Calculated properties

[LC-ωPBE-D3(BJ)/SMD//B3LYP-D4] the aqueous cleavage of the Si-Si bond of SiH(SiH3)2-SiH3 (a cluster model of silicon) by HF with acetic acid, 3 further explicit waters, etchant at 1 mol/L, its parts already together, associative path (remark: this method missed its lab check): Gibbs energy barrier at 25 °C (largest rise from the reactants or any minimum reached first) = 137.6 kJ/mol, log10 of the Eyring rate per bond in s⁻¹ (25 °C, 1 mol/L of preassociated etchant) = -11.3
[r²SCAN+rVV10] clean (110) surface of molybdenum, reaction HBpin → B(pin)* + H* (HBpin = pinacolborane), supercell area of 1.12 nm²: B-H distance at the transition state (a bond that the reaction breaks) = 1.71 Å, lower bound on the transition state's imaginary frequency = 586 cm-1, zero-point correction to the transition-state energy (relative to the separated reactants) = -0.16 eV
[r²SCAN+rVV10] hydroxylated monoclinic ZrO₂(-111) with 4.5 bridging OH nm⁻², reaction C3H9OSi* + H2O → C3H10OSi + OH* at a full inhibitor layer of (dimethylamino)trimethylsilane (bound by SiMe3(NMe2) + H* → SiC3H9* + C2H7N; 3.0 per nm²), supercell area of 1.33 nm²: Bader charge of the reacting Zr atom at the transition state = 2.68 e, Bader charge of the reacting H atom at the transition state = 0.62 e
[r²SCAN+rVV10] free-standing (01-11) film of 6 cation layers cut from hexagonal (P-3m1) La2O3, planes indexed in a 3.9 × 3.9 × 6.1 Å lattice, strained by -2% along both in-plane axes, bare surfaces (remark: not checked against measurements): effective coordination number in cation layer 1 (counted from the surface, mean of both faces) = 5.2, effective coordination number in cation layer 2 (counted from the surface, mean of both faces) = 6.0, effective coordination number in cation layer 3 (counted from the surface, mean of both faces) = 5.9
[hybrid DFT (HSE06)] 2H-WSe₂ [P6₃/mmc, #194], interstitial P atom (Pᵢ) (remark: a lower state may be missing; this method missed its lab check): highest stable charge = 0.00 e, lowest stable charge = -1 e
[r²SCAN-D4//ωB97X-D3(BJ)] dissociative (e,2e) reaction of gas-phase SiI₃ leading to neutral SiI₂ and the I⁺ ion (remark: not checked against measurements): thermochemical threshold energy at 0 K = 12.19 eV
[harmonic transition-state theory on RPBE//rev-vdW-DF2] the reaction CH3C(C)CHC(CH3)CHO* → CH3C(C)CHC(CH3)CO* + H* on Ru(0001): log10 of the forward rate constant in s⁻¹ (200 °C) = 13.0, log10 of the forward rate constant in s⁻¹ (300 °C) = 13.1, log10 of the forward rate constant in s⁻¹ (400 °C) = 13.1, log10 of the backward rate constant in s⁻¹ (300 °C, per site at unit coverages) = 5.9
[DFT (r2SCAN)] Rh [Fm-3m], in tension along [110], other stresses relaxed: stiffness of the softest long-wavelength acoustic wave (at 7.5% tensile strain) = 30.2 GPa
[ωB97X-D3(BJ)] gaseous In(OMe)2⁻, singlet, anion of: dimethoxoindium: Hirshfeld charge on the In atom = 0.06 e, Hirshfeld charge on each methoxo ligand = -0.53 e
[r²SCAN+rVV10//rev-vdW-DF2] reaction NH₃* + I* → NH₂* + HI* on Ni-terminated δ-Ni₂Si(100) (axes b < a < c) (remark: not checked against measurements): reaction energy (each species adsorbed separately) = 1.71 eV
[PBEsol + defect scattering theory] cubic Nb [Im-3m, #229], substitutional Zn impurity (Zn_Nb): residual resistivity in the dilute limit = 4.17 μΩ cm per at.%
[scalar-relativistic r²SCAN] isolated neutral Pd–La atom pair, different orbitals for different spins, lowest state found: net number of unpaired spins (1.4 Å apart) = 1, net number of unpaired spins (1.5 Å apart) = 1, net number of unpaired spins (1.6 Å apart) = 1, net number of unpaired spins (1.8 Å apart) = 1, net number of unpaired spins (2 Å apart) = 1, net number of unpaired spins (2.2 Å apart) = 1
[rev-vdW-DF2 on r²SCAN+rVV10 geometries] Si₃₀C₁₀O₅₅H₃₀ supercell representing OSG (SiCOH) with 1 terminal methyl per 3 Si, one He atom, one cell's bottleneck, 11 Si/11 O ring, center 1.78 Å from nearest undisplaced glass atom, min. contact He–H 2.09 Å (remark: not checked against measurements; the glass is a bond-switching model): barrier to permeation (highest point of the easiest path through the glass, relative to the free gas) = 0.24 eV, barrier to diffusion (highest point of the easiest path through the glass, relative to the lowest site) = 0.29 eV
[r²SCAN+rVV10] hydroxylated α-Al2O3(0001), with 15.3 bridging OH per nm², reaction O-H* + SiCl4 → O-SiCl3* + HCl (first ligand exchange), 1.37 nm² cell (remark: not checked against measurements): adsorption energy before reaction (negative if bound) = -0.45 eV, reaction energy (from the separated reactants to the separated products) = -0.35 eV, reaction energy (from the separated reactants to the separated products, at the best site found) = -0.50 eV
[r²SCAN on r²SCAN+rVV10 geometries] amorphous AlN, one He atom, at one cell's bottleneck, in a ring of 4 Al and 4 N atoms, centred 1.82 Å from the nearest atom of the undisturbed glass, closest contact He to Al 1.96 Å (remark: not checked against measurements; a learned potential made the glass): barrier to permeation (highest point of the easiest path through the glass, relative to the free gas) = 2.49 eV, barrier to diffusion (highest point of the easiest path through the glass, relative to the lowest site) = 1.78 eV
[ωB97M-V//ωB97X-D3(BJ)] gaseous BF3(OH2), name: aquatrifluoroboron (remark: not checked against measurements; spin-contaminated; not a one-electron transition, so may not be a spectrum's first strong band): anion vertical detachment energy (the anion is in loosely held pieces) = 5.98 eV
[DFT (r2SCAN)] cubic Ir [Fm-3m, #225], under uniaxial tension along [211], all other stress components relaxed: transverse strain (perpendicular to the load and to [01-1], at 1% tensile strain) = -0.2 %, transverse strain (perpendicular to the load and to [01-1], at 2.5% tensile strain) = -0.5 %, transverse strain (perpendicular to the load and to [01-1], at 5% tensile strain) = -1.0 %
[PBE0-D3(BJ)//ωB97X-D3(BJ)] separation of gas-phase Al(OSiH₃) into neutral Al and SiH₃O fragments (remark: not checked against measurements): bond dissociation energy at 0 K = 5.68 eV
[r²SCAN on r²SCAN+rVV10 geometries] (101) face of alpha-cristobalite SiO₂ carrying 4.9 hydroxyls per square nanometre as single silanols, O atom (in C9H17N2O3Zr; bonded to 2 O) of the adsorbed product of the step O-Zr(C5H5)(NMe2)2* + O3 → O-Zr(C5H5)(NMe2)(NMeCH2-OOOH)* (earlier: ZrCp(NMe2)3 binds at O-H and loses NMe2 as HNMe2), θ = 0.61 nm⁻² (remark: the product may have lower forms; less sure, as electrons probably drifted into a level that the hole pulls down): Bader charge of O (with the core hole, counting its charge) = 0.01 e, adsorbate's gain of Bader electrons with the core hole (which overstates the charge transfer) = 0.11
[PBEsol on HSE06 geometries] wurtzite ZnO, Cu atom occupying a Zn lattice site paired with a N atom occupying an O lattice site (Cu_Zn–N_O), charge +2, spin 1, about Cs symmetry, nucleus: Zn with 3 O at 1.95 Å and 1 N at 2.13 Å, 2.13 Å from the atom with the most spin: quadrupole coupling eQVzz/h of ⁶⁷Zn = 32.6 MHz, net spin on the atom (in its Voronoi cell) = 0.044 electrons
[HSE06 + transition-state theory with a kT/h prefactor] three-coordinated Si defect (2 × Si, 1 × O neighbors) near the interface of Si(001) with a SiO₂/HfO₂ stack, SiO₂ next to the Si, 0.5 Å into the Si from interface 4, the lower (001) face of Si against SiO2, total charge 0, reaction: Si-H + H′2 → Si-H′ + HH′ (remark: one path at one site in one model; the reactants have a lower arrangement; this method missed its lab check): log10 of the zero-point-corrected forward rate per second (at 125 °C) = -7.4, log10 of the zero-point-corrected forward rate per second (at 400 °C) = 1.1
[B3LYP-D4/C-PCM] the intermediate in the aqueous oxidation of the Si-Sb bond of SiH2(OH)-SbH2 (a cluster model of antimony-doped silicon) by HO2⁻, 3 further explicit waters, etchant at 1 mol/L, multistep oxidation; at this point: adduct: Si-Sb distance (bond to the leaving group) = 2.905 Å
[hybrid DFT (HSE06)] O vacancy with 2 added H atoms near the amorphous HfO₂/amorphous InGa₃Zn₂O₈ interface, 1.0 Å from interface 1 on the amorphous HfO₂ side (remark: one site in one model; shallow levels aren't counted; the passivant doesn't stay bonded at the defect; includes a wider rearrangement of the stack): stable charge across the gap of amorphous InGa3Zn2O8 = 4 e
[RPBE] the Ti-terminated rock-salt TiN(111) / Al-terminated θ-CuAl2(110) junction, listed from the bottom up, matched at 19:7 surface cells, strained by up to 1.4%, each crystal's close-packed rows turned from the last one's by 10° (remark: the same calculation in r2SCAN missed its lab check; an idealized interface): work of adhesion (between the lower TiN and the upper CuAl2) = 2.66 J/m²
[transition-state theory on optB88-vdW//r²SCAN+rVV10] a-WO₃ surface (4.1 OH nm⁻²) representing the native oxide of tungsten, MoCl5 adsorbed on a full inhibitor layer of butylphosphonic acid (bound by BuPO3H2 + OH* → PC4H10O3* + H2O; 1.4 per nm²), less one molecule per cell,, 1.46 nm² supercell, gas pressure 10 Pa (remark: not checked against measurements; one patch of a glass that a learned potential made; with estimated vibrations): log10 of the equilibrium fractional coverage by the intact molecule, ignoring reactions (400 °C) = -6.3
[PBEsol + Boltzmann transport with a constant mean free path] C15 Mo₂Zr, cell and coordinates from the r²SCAN meta-GGA (remark: the same calculation in r2SCAN missed its lab check): apparent carrier density from the size of the mean Hall coefficient at 295 K = 23.5 ×10²² cm⁻³, Hall mobility at 295 K per nm of mean free path = 0.226 cm²/(V s)
[PBE0-D3(BJ)] gas-phase reaction AsMe2(tBu) → AsMe2 + tBu: bond dissociation enthalpy at 298 K = 226.4 kJ/mol, reaction entropy at 298 K and 1 bar = 202 J/(mol K)
[r²SCAN + transition-state theory with r²SCAN vibrations] orthorhombic Ru₂Si [Pnma, #62], ruthenium-on-silicon-site plus silicon monovacancy pair (remark: this method missed its lab check on diffusion in compounds; its lowest form is Ru vacancy plus 2 × Ru on Si's site; a lower path may exist): log10 of the defect's own diffusion coefficient in cm²/s at 300 °C (along a) = -32.8
[HSE06 on r²SCAN geometries] amorphous indium gallium zinc oxide with an atomic ratio of In:Ga:Zn = 1:1:4, Ga atom (neighbours O at 1.83, 1.85 and 1.87 Å; H at 1.61 Å; nearest metal Zn at 2.87 Å; 1.61 Å from the defect) at an O vacancy holding two H (charge 0; as two H on metals; the missing O was bonded to 2 Ga and 1 Zn; nearest metals Zn at 1.9 Å, Ga at 1.9 Å, Ga at 2.1 Å, Ga at 3.0 Å and Ga at 3.1 Å) (remark: such values missed their lab check; a learned potential made the glass; includes a lasting rearrangement of the glass): quadrupole coupling C_Q of ⁷¹Ga = -14.1 MHz, field-gradient asymmetry η = 0.38
[HSE06 on r²SCAN geometries] low-density a-InGaZnO₄ model with ρ = 4.75 g·cm⁻³, Zn atom (bonded to 3 O; 3.61 Å from the defect) at an O vacancy holding one H (charge +1; as H on metal; the missing O was bonded to 2 In and 1 Ga; nearest metals Ga at 1.9 Å, In at 2.4 Å, In at 2.9 Å, Zn at 3.3 Å and Zn at 4.0 Å) (remark: such values missed their lab check; a learned potential made the glass): quadrupole coupling C_Q of ⁶⁷Zn = 48.9 MHz
[r²SCAN+rVV10] a free-standing (010) film of 6 cation layers cut from non-polar orthorhombic (Pbcn) Hf0.5Zr0.5O2, indexed on a 4.9 × 5.7 × 5.2 Å cell, Hf and Zr in alternate planes, with 2 H2O taken up on each face per 26 Å² cell (remark: not checked against measurements; it may have no barrier to the lower form; sensitive to the arrangement of H; only metastable): mean bond length of OH bound to 2 cations (at the face with the lower vacuum level) = 2.13 Å, mean Bader charge of OH bound to 2 cations (at the face with the lower vacuum level) = -0.70 e, mean bond length of H2O bound to 1 cation (at the face with the lower vacuum level) = 2.27 Å, mean Bader charge of H2O bound to 1 cation (at the face with the lower vacuum level) = 0.01 e
[ωB97M-V//ωB97X-D3(BJ)] neutral loss of F from rearranged gaseous WH₂F₄⁺ yielding the fragment ion WH₂F₃⁺ (remark: not checked against measurements): dissociation energy at 0 K = 4.70 eV